Computed values

Q: What does r2SCAN with HSE06 band edges give for the point defect Mn<sub>Zn</sub> in ordered Cd<sub>0.75</sub>Zn<sub>0.25</sub>O [Pmn2<sub>1</sub>, No. 31] (remark: further charges may be stable; Its formation energy is below zero at every Fermi level, so either the crystal takes up this defect in bulk, or a competing phase that would limit it isn't listed)?
A: The ZPL (e⁻ capture at q = +3) is 0.77 eV, the reorganisation energy λ for electron capture by a centre of charge +3 is 0.49 eV, the mean phonon energy E<sub>ph</sub> for capture of an electron by the +3 charge state is 42 meV, the lower-bound Huang-Rhys factor for capture of an electron by the defect with charge +3 is 11.8 and the classical nonradiative multiphonon (NMP) barrier for electron capture in charge state +3 is 0.04 eV.

Q: What does r2SCAN with HSE06 band edges give for the point defect Cl<sub>O</sub> in RbZn<sub>2</sub>HP<sub>2</sub>O<sub>8</sub> [P-1, No. 2] (Wyckoff position 2i (0.46, 0.73, 0.98))?
A: The zero-phonon energy for hole capture at a centre of charge -1 is 3.34 eV, the E<sub>rel</sub> (h⁺ capture at q = -1) is 1.89 eV, the average vibrational quantum for hole capture by a center of charge -1 is 41 meV, the classical hole capture barrier from the configuration coordinate diagram (initial charge -1) is 0.28 eV, the vertical emission energy for radiative hole capture by the -1 state is 1.45 eV and the luminescence band width at 300 K for capture of a hole by the defect with charge -1 is 0.81 eV.

Q: What does r2SCAN with HSE06 band edges give for N on O's site in Ba2BiSbO6 [C2/m] (site 8j at 0.03 0.27 0.3)?
A: The ZPL (e⁻ capture at q = 0) is 2.12 eV.

Q: What does r2SCAN with HSE06 band edges give for the point defect Cr<sub>Y</sub> in YRbO<sub>2</sub> [R-3m, No. 166]?
A: The ZPL (e⁻ capture at q = +1) is 3.26 eV, the reorganisation energy λ for electron capture by a centre of charge +1 is 1.12 eV, the mean phonon energy E<sub>ph</sub> for capture of an electron by the +1 charge state is 61 meV, the lower-bound Huang-Rhys factor for capture of an electron by the defect with charge +1 is 18.4, the classical nonradiative multiphonon (NMP) barrier for electron capture in charge state +1 is 1.02 eV and the photoluminescence peak energy for radiative recombination of a conduction-band electron with the defect in charge state +1 is 2.14 eV.

Task: estimate the r2SCAN with HSE06 band edges result for O on F's site in BaWTeO5F2 [P21/c] (site 4e at 0.42 0.03 0.6).
Answer: ZPL (e⁻ capture at q = 0) 3.18 eV, reorganisation energy λ for electron capture by a centre of charge 0 1.76 eV, mean phonon energy E<sub>ph</sub> for capture of an electron by the 0 charge state 44 meV, lower-bound Huang-Rhys factor for capture of an electron by the defect with charge 0 39.7, classical nonradiative multiphonon (NMP) barrier for electron capture in charge state 0 0.29 eV and photoluminescence peak energy for radiative recombination of a conduction-band electron with the defect in charge state 0 1.42 eV

Q: What does r2SCAN with HSE06 band edges give for the point defect F<sub>O</sub> in α-quartz GeO<sub>2</sub> [P3<sub>1</sub>21, No. 152]?
A: The zero-phonon energy for hole capture at a centre of charge -1 is 3.64 eV, the E<sub>rel</sub> (h⁺ capture at q = -1) is 2.17 eV, the average vibrational quantum for hole capture by a center of charge -1 is 30 meV, the Huang–Rhys factor S (lower bound, hole capture, q = -1) is 72.0, the classical hole capture barrier from the configuration coordinate diagram (initial charge -1) is 0.25 eV and the vertical emission energy for radiative hole capture by the -1 state is 1.48 eV.

Task: estimate the r2SCAN with HSE06 band edges result for Ho on Li's site in Li6Ho(BO3)3 [P21/c] (site 4e at 0.43 0.0 0.32) (remark: further charges may be stable).
Answer: zero-phonon energy for hole capture at a centre of charge +1 5.04 eV, E<sub>rel</sub> (h⁺ capture at q = +1) 1.95 eV, average vibrational quantum for hole capture by a center of charge +1 84 meV, classical hole capture barrier from the configuration coordinate diagram (initial charge +1) 1.23 eV, vertical emission energy for radiative hole capture by the +1 state 3.10 eV and luminescence band width at 300 K for capture of a hole by the defect with charge +1 0.99 eV

Task: estimate the r2SCAN+rVV10 with HSE06 band edges result for Zn on Sb's site in SrZn2Sb2 [P-3m1].
Answer: zero-phonon energy for hole capture at a centre of charge -1 0.20 eV, E<sub>rel</sub> (h⁺ capture at q = -1) 0.16 eV, average vibrational quantum for hole capture by a center of charge -1 11 meV, Huang–Rhys factor S (lower bound, hole capture, q = -1) 15.1 and classical hole capture barrier from the configuration coordinate diagram (initial charge -1) 0.00 eV